Task: estimate the r2SCAN+rVV10 result for isolated Cu atom on free-standing monolayer 1H-MoS2 with one Nb-for-Mo substitution (at the saddle point for penetration through the sheet).
Answer: minimum Cu–S distance 2.42 angstrom and deformation energy of the sheet 2.76 eV